{"compound": "monoclinic hafnia", "system": "Y_Hf–Mg_Hf pair, defect charge of -1", "method": "r²SCAN", "Bader charge of O (one atom 3.0 Å from the defect's centre) [e]": -1.37, "Bader charge of O (mean over 2 atoms 3.1 Å from the defect's centre) [e]": -1.34, "Bader charge of O (one atom 3.2 Å from the defect's centre) [e]": -1.32, "Bader charge of O (one atom 3.8 Å from the defect's centre) [e]": -1.38, "Bader charge of O (one atom 3.9 Å from the defect's centre) [e]": -1.36, "Bader charge of Hf (one atom 4.4 Å from the defect's centre) [e]": 2.64}
{"compound": "Ge(100)-p(2×2) + 0.8 S/nm², adsorbed on the bare buckled-dimer surface", "system": "removal of one surface atom as Ge(g), surface area of 1.28 nm² per cell", "method": "RPBE//r2SCAN+rVV10", "remark": "not checked against measurements; an upper bound", "removal energy (at the easiest site found, with any ligands taken from the surface) [eV]": 3.12}
{"compound": "amorphous SiO2 (densified)", "system": "reaction Si-O + HCl → Si-Cl + H-O of one molecule with one Si-O bond, single reaction site picked for a low TS: breaking bond 1.65 Å, first shell of attacked Si 4 O, first shell of leaving O 2 Si, angle at leaving atom 116°", "method": "r2SCAN+rVV10", "remark": "the glass is a bond-switching model", "zero-point correction to the energy of the molecule beside the bond before it reacts (relative to the free gas and the empty glass) [eV]": 0.05, "zero-point correction to the reaction energy (from the free gas and the empty glass) [eV]": 0.14}
{"compound": "clean Y2O3(111) (bixbyite, space group Ia-3)", "system": "Cl atom (bonded to 3 Y of the surface) of reacted HCl (split into Cl (on Y) and H (on O)), adsorbed at a surface density of 0.52 × 10¹⁴ per cm²", "method": "r2SCAN on r2SCAN+rVV10 geometries", "remark": "other products may be lower", "Bader charge of Cl (ground state) [e]": -0.82, "Bader charge of Cl (with the core hole, counting its charge) [e]": -0.01, "adsorbate's gain of Bader electrons with the core hole (which overstates the charge transfer)": 0.19}
{"compound": "SiH3SiH2SiH2 on Ru/Si-terminated CsCl-type RuSi(110) precovered with 14.4 Si atoms per square nanometre", "system": "in-plane cell area 0.97 nm²", "method": "rev-vdW-DF2", "remark": "this method missed its lab check on clean surfaces; the surface itself rearranges; an adsorbate has partly split", "change in adsorption energy from the clean surface (positive if weaker) [eV]": 2.75}
{"compound": "tetragonal iridium oxide", "space_group": "P42/mnm", "system": "vacancy-mediated migration of rhenium, substitutional on the Ir site, paired with V_Ir", "method": "r²SCAN", "remark": "not checked against measurements; a lower path may be missing; activation energies built on it missed their lab check", "migration barrier (in all three dimensions) [eV]": 5.89, "top of the highest hop in which the guest moves (above the lowest guest-vacancy pair) [eV]": 5.46}
{"compound": "Si2N2O", "space_group": "Cmc21", "system": "Co on Si's site, charge +1, spin 3, about C1 symmetry, nucleus: Si with 1 O at 1.61 Å and 3 N at 1.71 to 1.75 Å, 3.09 Å from the atom with the most spin", "method": "HSE", "net spin on the atom (in its Voronoi cell) [electrons]": 0.008, "net s spin on the atom (in its PAW sphere) [electrons]": -0.002, "net p spin on the atom (in its PAW sphere) [electrons]": -0.005, "net d spin on the atom (in its PAW sphere) [electrons]": 0.007}
{"compound": "RhCl3(ads) → RhCl2(ads) + Cl(ads) on Rh(111) at a B precoverage of 23.8 nm⁻²", "system": "in-plane cell area 1.01 nm²", "method": "rev-vdW-DF2", "remark": "this method missed its lab check on clean surfaces' barriers; the surface itself rearranges; the layer rearranges into a lower form than its reference; an adsorbed state may be short-lived; it may split as it lands; the layer has a lower arrangement that the search missed; the saddle has no imaginary mode on a rigid slab; counts from the reactant's rearranged layer; the saddle is mainly another motion than the bond's breaking", "activation barrier from the adsorbed reactant [eV]": 0.02}
{"compound": "clean W(110) surface", "system": "surface W atom (bonded to 10 W, and to O and C of the adsorbate; 0.1 Å above the adsorbate-free surface's top heavy atom; one of 3 alike) beside the adsorbed product of the step Ni(CO)4 → Ni(CO)3* + CO*, adsorbed at a surface density of 0.88 × 10¹⁴ per cm²", "method": "PBEsol ΔSCF on r2SCAN+rVV10 geometries", "remark": "its lab check passed, but had no case like this; the product may have lower forms", "core-level W 4f7/2 binding energy (from the Fermi level, calibrated to one measured line) [eV]": 31.49, "core-level W 4f7/2 binding-energy shift (relative to the substrate's own line) [eV]": 0.10}
{"compound": "bare Ru(0001) surface", "system": "ordered monolayer of the carboxylic acid C12H25NO2 (R-COOH → RCOO* + ½ H2, R = 11-aminoundecyl), Γ = 5.29 molecules nm⁻², 1/cell", "method": "r2SCAN+rVV10 on rev-vdW-DF2 geometries", "remark": "this kind of calculation missed its lab check; such changes were mostly too negative", "change in work function on coating [eV]": -2.27}
{"compound": "ordered Hf0.5Zr0.5O2", "space_group": "Pc", "system": "W_Hf–La_Zr pair, ordered alloy, lowest-energy configuration for each charge state", "method": "HSE", "remark": "not checked against measurements", "relaxation volume (charge 0) [Å³]": 9.4}
{"compound": "H adsorbed as a single atom on CoAl(110) with Al/Co termination and 7.7 CH3 units per nm² preadsorbed", "system": "in-plane cell area 0.91 nm²", "method": "rev-vdW-DF2", "remark": "this method missed its lab check on clean surfaces", "formation energy (against H2(g)) [eV]": -0.46, "change in adsorption energy from the clean surface (positive if weaker) [eV]": 0.27}
{"compound": "C on Si's site near the interface of SiO2 on the polar faces of 4H-SiC (model 3)", "system": "5.8 Å into the 4H-SiC from interface 1, the Si face, (0001), of 4H-SiC against SiO2, at a site bonded to 4 C", "method": "r²SCAN", "remark": "one site in one model; shallow levels aren't counted", "stable charge across the gap of 4H-SiC [e]": 0.00}
{"compound": "single interstitial K atom in a-Y2O3", "system": "q = +1 e, Fermi level in mid-gap, arithmetic mean over the global-minimum sites of the cells", "method": "PBEsol on r2SCAN geometries", "remark": "not checked against measurements; a learned potential made the glass; the glass settled further in some cells", "solution energy (against bulk K) [eV]": -0.27, "solution energy (against a free K atom) [eV]": -1.20}
{"compound": "interstitial B at the coincidence interface of C54 TiSi2(001) with N-terminated wurtzite AlN(000-1)", "system": "1 solute per 0.79 nm², 4:9 surface-cell coincidence, twist 0.1°, AlN strain 2.5% and 1.9%, axes set so that a < b < c", "method": "RPBE", "remark": "the same calculation in r2SCAN missed its lab check; an idealized interface, with no sites tried inside the AlN; the fracture surfaces are metastable; the conductor would break within itself first; includes a transfer of charge that parted faces wouldn't have", "Rice-Wang change in the work of separation per solute atom (negative if embrittling) (solute on the AlN fracture surface) [eV]": -1.98}
{"compound": "antiferrodistortive STO", "system": "Cu_Ti center, μ_tot(q = +2) = 1 μB, μ_tot(q = +1) = 0 μB", "method": "DD-r2SCAN + one-dimensional multiphonon theory with HSE06 coupling", "remark": "a lower electronic state was found; depends on the cell's size; may include a distortion of the host itself; other routes probably dominate; such values missed their lab check badly, and real capture can be far faster", "direct multiphonon capture cross-section at 300 K (electron capture at charge +2) [cm²]": 9e-20}
{"compound": "amorphous In-Ga-Zn oxide (In:Ga:Zn = 2:3:1)", "system": "O atom (bonded to 2 In and 1 Ga; 3.84 Å from the defect) at interstitial H (charge +1; as a hydroxyl; nearest metals Ga at 2.5 Å, In at 2.7 Å, In at 2.9 Å, Zn at 3.1 Å and Ga at 3.1 Å)", "method": "LAK on r2SCAN geometries", "remark": "such values missed their lab check; a learned potential made the glass", "quadrupole coupling C_Q of ¹⁷O [MHz]": 4.65}
{"compound": "reconstructed amorphous Si3N4 with NH2 and NH, plus 3.4 HF per nm²", "system": "recoil ejection of SiF(NH2) from the surface, 14.58 eV center-of-mass recoil of SiF(NH2) along the outward normal, with its Si atom 2.02 Å below the highest atom and 2 Si-N bonds to the substrate, cell area 1.16 nm², T = 0 K, one trajectory", "method": "r2SCAN molecular dynamics", "remark": "a learned potential made the glass", "largest displacement in the slab (as the SiF(NH2) comes clear) [Å]": 2.33}
{"compound": "amorphous In-Zn-O with In:Zn = 1:3", "system": "O atom (bonded to 2 In and 2 Zn; 3.69 Å from the defect) at an O vacancy holding one H (charge -1; as H on metal; the missing O was bonded to 1 In and 3 Zn; nearest metals In at 1.7 Å, Zn at 1.9 Å, Zn at 2.0 Å, Zn at 2.2 Å and Zn at 3.1 Å)", "method": "r²SCAN", "remark": "such values missed their lab check; a learned potential made the glass; it may ionize in a larger cell; metals trap two of the electrons, and in HSE06 such forms are almost never as stable as charge +1", "quadrupole coupling C_Q of ¹⁷O [MHz]": 2.86, "field-gradient asymmetry η": 0.88}
{"compound": "otherwise adsorbate-free AlN(10-10) surface", "system": "reaction Mg(C5H5)2(g) + NH2* → NH(MgC5H5)* + C5H6(g) (exchange with a surface group; the two bonds swap partners) at a surface Al atom, H on an adjacent N, 1.23 nm² surface cell", "method": "rev-vdW-DF2//r2SCAN+rVV10", "remark": "not checked against measurements", "reaction energy (from the separated reactants to the separated products) [eV]": 0.66, "reaction energy (from the separated reactants to the adsorbed products, before desorption) [eV]": -0.45, "desorption energy of the gaseous product [eV]": 1.11}
{"compound": "amorphous In-Zn-O with In:Zn = 1:1", "system": "O atom (bonded to 3 In and 1 Zn; 3.27 Å from the defect) at an O vacancy with one H 3.4 Å away (charge -1; as H on metal; the missing O was bonded to 3 In and 1 Zn; the metals nearest to the vacant site are Zn at 1.6 Å, In at 1.9 Å, In at 1.9 Å, In at 2.8 Å and In at 3.4 Å)", "method": "HSE06 on r2SCAN geometries", "remark": "such values missed their lab check; a learned potential made the glass; it may ionize in a larger cell; metals trap two of the electrons, and in HSE06 such forms are almost never as stable as charge +1", "quadrupole coupling C_Q of ¹⁷O [MHz]": 3.08}
{"compound": "a free-standing (001) film of 6 cation layers cut from monoclinic (P21/c) ZrO2", "system": "2×1 cell, bare, doped with 2 Nd for Zr and 1 O vacancy per 54 Å² cell, dopants in the second cation layer", "method": "one-shot HSE06 on r2SCAN+rVV10 orbitals and geometries", "remark": "not checked against measurements; includes a lasting rearrangement of the host; the k-mesh can miss a band edge; 4f levels left out", "ionisation energy (face near the dopants) [eV]": 8.36, "ionisation energy (far face) [eV]": 8.87, "electron affinity (face near the dopants) [eV]": 3.02, "electron affinity (far face) [eV]": 3.53, "calculated band gap (counting any surface states) [eV]": 5.34}
{"compound": "bare Co(0001)", "system": "surface Co atom (bonded to 9 Co, and to N of the adsorbate; 0.2 Å above the adsorbate-free surface's top heavy atom) beside intact adsorbed NH3, coverage 1.19 per nm²", "method": "RPBE ΔSCF on r2SCAN+rVV10 geometries", "remark": "its calibration, in a metal, may not carry over; about the mean of a spin-split line", "core-level Co 2p3/2 binding energy (from the Fermi level, calibrated to one measured line) [eV]": 778.19}
{"compound": "intermediate in the gas-phase ligand-exchange reaction ZrHCl3 + BH3 → ZrH2Cl2 + BH2Cl", "system": "in the singlet state, with the new bonds and those yet to be cleaved", "method": "PBE0-D3(BJ)//ωB97X-D3(BJ)", "remark": "not checked against measurements", "enthalpy at 298 K relative to the separated reactants [kJ/mol]": -101.3}
{"compound": "gas-phase ligand exchange Ni(acac)2 + AlH(CH3)2 → NiH(acac) + Al(acac)(CH3)2", "system": "acac: acetylacetonate", "method": "PW6B95-D3(BJ)//ωB97X-D3(BJ)", "remark": "not checked against measurements; a ground state's spin is unsure", "transition-state enthalpy at 298 K (relative to the separated reactants, triplet path, step 2 of 2) [kJ/mol]": -121.8}
{"compound": "cubic tantalum", "space_group": "Im-3m", "system": "randomly distributed substitutional Ni on Ta sites, c = 3.0/100 per lattice site", "method": "GGA-PBEsol", "root-mean-square displacement of the atoms from their lattice sites [Å]": 0.03, "largest principal strain against the perfect crystal at equal volume (in any cell, uncertain by up to 2 points) [%]": 0.2}
{"compound": "tetragonal titanium trialuminide", "space_group": "I4/mmm", "system": "Y_Ti center, chemical potentials bounded by the elemental phases or spontaneous vacancy formation, competing compounds not considered", "method": "r²SCAN", "remark": "not checked against measurements", "solution energy (Ti-rich, Y from bulk Y) [eV]": 1.23, "solution energy (Al-rich, Y from bulk Y) [eV]": -0.52}
{"compound": "t-C4H9⁺ formation by electron-impact dissociative ionization of gas-phase La(t-C4H9)Cl2, e⁻ + La(t-C4H9)Cl2 → t-C4H9⁺ + LaCl2 + 2 e⁻", "method": "CCSD(T)//ωB97X-D3(BJ)", "remark": "not checked against measurements", "thermochemical threshold energy at 0 K [eV]": 9.40}
{"compound": "GaN(10-10), with one NH2 on each top Ga and one H on each top N", "system": "band of the Ga-N stretch of NH2 bonded to Ga (2 modes per cell) at the reacting site before the step N-H* + SiMe3(NMe2) → N-SiMe3* + HNMe2, 1.0 nm² cell", "method": "GGA-PBEsol", "remark": "not checked against measurements; rough, from few k-points", "infrared intensity (per cell, summed over both in-plane directions) [km/mol]": 130}
{"compound": "trigonal Ni2Al3", "space_group": "P-3m1", "system": "vacancy-mediated migration of osmium, Ni-site species + V_Ni pair, chemical-potential range cut off by elemental precipitation or spontaneous vacancies, stability against other compounds not imposed", "method": "PBEsol on r2SCAN geometries", "remark": "the same calculation in r2SCAN missed its lab check; diffusion in real samples may be far faster", "activation energy of diffusion with equilibrium vacancies (Ni-rich) [eV]": 4.86, "activation energy of diffusion with equilibrium vacancies (Al-rich) [eV]": 3.30}
{"compound": "amorphous In-Ga-Zn oxide (In:Ga:Zn = 3:1:1)", "system": "18 O atoms (those within 4 Å of the defect) at an O vacancy with one H 2.8 Å away (charge -1; as H on metal; the missing O was bonded to 3 In; the metals nearest to the vacant site are In at 1.6 Å, In at 1.8 Å, In at 2.3 Å, In at 3.2 Å and Ga at 3.6 Å)", "method": "r²SCAN", "remark": "not checked against measurements; a learned potential made the glass; it may ionize in a larger cell; metals trap two of the electrons, and in HSE06 such forms are almost never as stable as charge +1; without the cell's charged background, about 0.2 eV higher per unit of positive charge", "mean initial-state O 1s binding-energy shift (relative to the same atoms without the defect) [eV]": -0.05}
{"compound": "amorphous In-Ga-Zn-O (In:Ga:Zn = 1:4:1)", "system": "Zn atom (bonded to 4 O; 2.73 Å from the defect) at interstitial H (charge -1; as a hydroxyl; nearest metals Ga at 2.4 Å, Ga at 2.6 Å, Zn at 2.7 Å, Ga at 2.8 Å and In at 3.0 Å)", "method": "r²SCAN", "remark": "not checked against measurements; a learned potential made the glass; it may ionize in a larger cell; metals trap two of the electrons, and in HSE06 such forms are almost never as stable as charge +1; without the cell's charged background, about 0.2 eV higher per unit of positive charge; with the core hole its sign may differ", "initial-state Zn 1s binding-energy shift (relative to its element's mean in the defect-free film) [eV]": -0.14, "initial-state Zn 1s binding-energy shift (relative to the same atom without the defect) [eV]": -0.13}